First-principles data

Compound & System & Method & Remark & 0 K thermochemical limit for the reaction [eV] \\
\hline
gas-phase dissociative electron attachment e⁻ + MgCp(NEt2) → Mg(NEt2)⁻ + Cp & - & ωB97M-V//ωB97X-D3(BJ) & not checked against measurements & 2.60 \\
gas-phase ion-pair formation e⁻ + SiF2(NMe2) → SiF2⁻ + NMe2⁺ (rearranged) + e⁻ & - & r2SCAN-D4//ωB97X-D3(BJ) & not checked against measurements & 7.66 \\
gas-phase dissociative ionization e⁻ + Co(NH2)(iPr-amd) → Co(iPr-amd) + NH2⁺ + 2 e⁻ & iPr-amd: N,N'-diisopropylacetamidinato & B2GP-PLYP-D3(BJ)//ωB97X-D3(BJ) & not checked against measurements; spin-contaminated; an electronic state is unsure & 15.10 \\
gas-phase dissociative ionization e⁻ + Te(OiPr)2 → Te(OiPr)⁺ + OiPr + 2 e⁻ & - & ωB97M-V//ωB97X-D3(BJ) & not checked against measurements & 10.49 \\